| crystal | space group | case | method | remark | result | expt. |
|---|---|---|---|---|---|---|
| monoclinic CaLa2Se4 | P2/m | neutral Se vacancy (5-fold site), 28-atom cell | r²SCAN+D3(BJ)-ATM | doubtful: the moment doesn't fit the electron count, so bands are partly filled on this k-mesh | total spin magnetic moment of the cell 1.687 μB; largest single-site spin moment (m_max) 0.156 μB | - |
| monoclinic VPt4Pd2 (100) | C2/m | 8.6 Å film | optB86b-vdW | doubtful: it includes the strain energy of another functional's geometry | E_surf 2.4 J m⁻² | - |
| Cr2TeO6 | P42/mnm | (001) surface, 13.7 Å film | r²SCAN+rVV10 | doubtful: it includes the strain energy of another functional's geometry | E_surf 1.9 J m⁻² | - |
| monoclinic CaMgAuAl (001) | C2/m | 7.6 Å film | PET-MAD-S 1.6 (machine-learned potential) | - | E_surf 1.0 J m⁻² | - |
| beta-PbO2 (001) | P42/mnm | 8.5 Å film | r2SCAN | - | E_surf 1.4 J m⁻² | - |
| monoclinic SiS2 | P21/c | - | PBEsol+D3(BJ) | - | hole effective mass (harmonic mean over directions) 1.444 m₀ | - |
| orthorhombic gersdorffite (NiAsS) | - | - | MS1 | - | calculated E_gap 0.0 eV | - |
| monoclinic Pt3Cu2 | C2/m | - | HSE06 | - | cell volume per atom 14 Å3/atom | - |
| MgZnO2 | - | (001) surface slab, about 12 Å thick ({110} on the underlying cubic axes), with Cd for the outermost Zn | LDA | - | ionization potential (IP) 4.8 eV | - |
| monoclinic HfZrS3Se | C2/m | two-dimensional crystal, 5 layers | LDA | - | ionization potential (IP) 6.2 eV | - |
| trigonal Co2NiCu3 (11-20) | P3m1 | 7.4 Å film | vdW-DF-cx | - | D(E) averaged from about 0.2 eV below to about 0.2 eV above EF 1.017 states/eV per atom; spin polarization near the Fermi level -65.95 %; largest single-site spin moment (m_max) 1.845 μB | - |
| MoO3-II | P21/m | Zn atom occupying a Mo lattice site, 12.5% Zn | LDA | - | calculated largest energy gap near the Fermi level 1.309 eV; calculated HOMO-LUMO energy gap ΔEHL 0.203 eV | undoped MoO3 (Pnma): band gap = 2.9 eV (crystalline) |
| tetragonal WRu2Ga | P4/mmm | - | PBEsol | - | bulk modulus K 278 GPa | - |
| tetragonal HfFeGa5 | P4/mmm | - | r2SCAN | - | D(E) averaged from about 0.4 eV below to about 0.4 eV above EF 0.366 states/eV per atom | - |
| monoclinic Fe2PtNi4 (010) | Cm | 3.9 Å film | r2SCAN | - | E_surf 2.3 J m⁻² | - |
| trigonal Pt2Al3 | P-3m1 | - | r2SCAN | - | D(E) averaged from about 0.2 eV below to about 0.2 eV above EF 0.164 states/eV per atom | - |
| monoclinic PtPdSi2 (010) | P21/m | 7.1 Å film | LDA | doubtful: it includes the strain energy of another functional's geometry | E_surf 1.7 J m⁻² | - |
| monoclinic KAuCl2 (100) | C2/m | 12.2 Å film | HISS | - | calculated E_gap 5.6 eV | - |
| orthorhombic VPd (110) | Pnma | 5.9 Å film | r2SCAN | doubtful: the cells may be in different spin or electronic states, so their differences needn't come from the stated change | D(E) averaged from about 0.2 eV below to about 0.2 eV above EF 0.841 states/eV per atom | - |
| monoclinic Ag2CdSiS3Se | Cm | As atom occupying a Se lattice site, 1 in 4 | LDA | doubtful | total spin magnetic moment of the cell 0.459 μB; largest single-site spin moment (m_max) 0.180 μB | - |
| monoclinic PbCdBr2I2 | C2/m | two-dimensional crystal, 4 layers | PBEsol+D3(BJ) | - | ionization potential (IP) 6.2 eV | - |
| cubic Co7Pt | Fm-3m | Fe atom occupying a Co lattice site (next to 12 Co), 1 in 28 | r2SCAN | - | D(E) averaged from about 0.4 eV below to about 0.4 eV above EF 0.833 states/eV per atom; spin polarization near the Fermi level -70.69 %; total spin magnetic moment of the cell 55.64 μB; largest single-site spin moment (m_max) 3.016 μB | - |
| orthorhombic Zr2CoNiSi2 | Pmc21 | - | MS-PBEl | doubtful: it includes the strain energy of another functional's geometry | formation energy -0.9 eV/atom | - |
| orthorhombic Rb2PdCl3I (110) | Amm2 | 4.1 Å film | HSE06 | - | E_surf 0.1 J m⁻² | - |
| trigonal Mo3VS3Se5 | P3m1 | - | r2SCAN | - | D(E) averaged from about 0.4 eV below to about 0.4 eV above EF 0.194 states/eV per atom; spin polarization near the Fermi level -14.81 %; largest single-site spin moment (m_max) 1.042 μB | - |
| MnAuAg | I4mm | (100) surface, 6.6 Å film | PBEsol | - | E_surf 1.5 J m⁻² | - |
| tetragonal Rh3CuGa4 (100) | I4/mmm | 8.0 Å film | HSE06 | - | calculated E_gap 0.0 eV | - |
| chalcopyrite CdSiAs2 | I-42d | - | PBEsol | - | conduction-band effective mass 0.05 m₀ | - |
| orthorhombic RuNiAl12 | Amm2 | neutral Ru self-interstitial, 28-atom cell | PBEsol | - | D(E) averaged from about 0.4 eV below to about 0.4 eV above EF 0.380 states/eV per atom | - |
| tetragonal TiMnAl2 | P4/mmm | - | HSE06 | - | D(E) averaged from about 0.4 eV below to about 0.4 eV above EF 0.376 states/eV per atom; spin polarization near the Fermi level -29.19 %; largest single-site spin moment (m_max) 3.651 μB | - |
| AgAl7 | R-3m | (11-20) surface, 5.7 Å film | HSE06 | - | workfunction 4.2 eV | - |
| orthorhombic Ge3Si3C2 | Pmm2 | - | r2SCAN | - | D(E) averaged from about 0.4 eV below to about 0.4 eV above EF 0.045 states/eV per atom | - |